First-principles data

r2SCAN molecular dynamics run on β-Si3N4(10-10) with surface densities of 4.5 nm⁻² for NH2 and 4.5 nm⁻² for NH, recoil ejection of N from the surface, 1.32 nm² slab at 0 K, N launched along the outward normal from 2.70 Å below the top atom, 3 bonds to substrate Si (remark: not checked against measurements; it passes close to another atom) finished: threshold recoil energy = 17.2 eV, ratio of the threshold recoil energy to the frozen-atom removal energy = 1.54
r2SCAN molecular dynamics run on fluorine-modified germanium (100) (starting surface: clean, p(2×2) asymmetric dimers, amount added: 1.6 atoms/nm²), recoil ejection of F from the surface, momentum imparted along the outward normal to the topmost atom, F, held to the surface by 1 F-Ge bond, 1.28 nm² surface cell at 0 K (remark: this method missed its lab check on differences between elements' cohesive energies) finished: threshold recoil energy = 5.06 eV, ratio of the threshold recoil energy to the frozen-atom removal energy = 1.05
r2SCAN molecular dynamics run on H-saturated 4H-SiC(0001) in which each topmost Si carries one H, recoil ejection of C from the surface, 0.98 nm² cell at 0 K, C with 4 C-Si bonds to the surface lying 2.10 Å below the highest atom, kick at 50° from the outward normal and a random open azimuth (remark: not checked against measurements; it probably has to squeeze past another atom) finished: threshold recoil energy = 20.5 eV, ratio of the threshold recoil energy to the frozen-atom removal energy = 1.55
r2SCAN molecular dynamics run on (111)-oriented Si slab terminated with one H per top atom and then given 0.9 Br-for-H substitutions per nm², recoil ejection of SiBr from the surface, entire SiBr fragment knocked perpendicularly away from the surface, initially held by 3 Si–Si bonds with its Si atom 2.26 Å lower than the highest atom, lateral cell area 1.15 nm², 0 K (remark: this method missed its lab check on differences between elements' cohesive energies; a weaker kick already tears the group apart; the threshold for a recoil of one of its atoms alone could be quite different) finished: threshold recoil energy = 18.3 eV, ratio of the threshold recoil energy to the frozen-atom removal energy = 2.90
r2SCAN molecular dynamics run on initially clean W(110) with 10.6 O atoms added per nm², recoil ejection of W from the surface, θ = 0° kick along the outward normal to W, anchored by 10 W-W and 3 W-O bonds, 1.16 Å below the highest atom, 0.85 nm² cell, 0 K (remark: this method missed its lab check on differences between elements' cohesive energies; the free atom's calculated spin isn't the real one's; it probably has to squeeze past another atom) finished: threshold recoil energy = 17.5 eV, ratio of the threshold recoil energy to the frozen-atom removal energy = 1.39
r2SCAN molecular dynamics run on monoclinic HfO2 (-111) slab, initially bare and then modified by exchanging O for 2 F (3.1 per nm²), recoil ejection of Hf from the surface, outward normal recoil of Hf (4 Hf-O, 3 Hf-F surface bonds, depth 1.78 Å below the top atom), cell area 1.31 nm², 0 K (remark: not checked against measurements; may be off, as the trajectory didn't conserve energy well; it passes close to another atom) finished: threshold recoil energy (at which the Hf leaves as HfF2O) = 23.1 eV
r2SCAN molecular dynamics run on AlN(0001) with three F for every four top Al atoms, recoil ejection of AlF from the surface, outward-normal kick to the whole AlF group incl. shared ligands, 3 Al-N and 1 F-Al bonds to the surface, Al 1.81 Å below the highest atom, 1.00 nm² cell, 0 K (remark: not checked against measurements; it passes close to another atom; the threshold for a recoil of one of its atoms alone could be quite different) finished: threshold recoil energy (at which the Al leaves as AlF2) = 13.3 eV
r2SCAN molecular dynamics run on initially clean Mo(110) with 1.2 Br atoms added per nm², recoil ejection of MoBr from the surface, kick along the outward normal to the group MoBr as a whole with ligands that it shared with its neighbours, which has 10 Mo-Mo and 2 Br-Mo bonds to the surface and whose Mo lies 2.09 Å below the highest atom, 0.84 nm² cell at 0 K (remark: this method missed its lab check on differences between elements' cohesive energies; the threshold for a recoil of one of its atoms alone could be quite different) finished: threshold recoil energy = 9.22 eV, ratio of the threshold recoil energy to the frozen-atom removal energy = 1.11
r2SCAN molecular dynamics run on initially clean Al(110) with 2.2 F atoms added per nm², recoil ejection of AlF from the surface, entire AlF fragment knocked perpendicularly away from the surface, initially held by 7 Al–Al bonds with its Al atom 1.67 Å lower than the highest atom, lateral cell area 0.90 nm², 0 K (remark: this method missed its lab check on differences between elements' cohesive energies; the threshold for a recoil of one of its atoms alone could be quite different) finished: threshold recoil energy = 2.48 eV, ratio of the threshold recoil energy to the frozen-atom removal energy = 1.09
r2SCAN molecular dynamics run on rearranged form of fluorinated β-Ga2O3(010), with terminal F and bridging F, recoil ejection of O from the surface, 1.37 nm² cell at 0 K, O with 3 O-Ga bonds to the surface lying 1.75 Å below the highest atom, kick at 25° from the outward normal and a random open azimuth (remark: not checked against measurements) finished: threshold recoil energy = 9.77 eV, ratio of the threshold recoil energy to the frozen-atom removal energy = 1.22
r2SCAN molecular dynamics run on Si0.5Ge0.5(100)-(2×1) with one H on each dimer atom, then H replaced by Cl at 6.5 per nm², recoil ejection of GeCl from the surface, outward normal recoil of the whole GeCl group, 2 Ge-Ge and 1 Ge-Si bonds to the surface, Ge 2.05 Å below the highest atom, 1.22 nm² cell at 0 K (remark: not checked against measurements; the threshold for a recoil of one of its atoms alone could be quite different) finished: threshold recoil energy = 6.81 eV, ratio of the threshold recoil energy to the frozen-atom removal energy = 1.34
r2SCAN molecular dynamics run on ZrO2(-111) (monoclinic, fluorinated, 18.0 F/nm²), recoil ejection of F from the surface, F on top of the slab with 1 F-Zr bond to the surface, kicked 25° off the outward normal along a random unobstructed azimuth, 1.33 nm² lateral cell, 0 K (remark: not checked against measurements; a weaker kick sends it skimming sideways, and might free it in the end) finished: threshold recoil energy = 8.38 eV, ratio of the threshold recoil energy to the frozen-atom removal energy = 1.27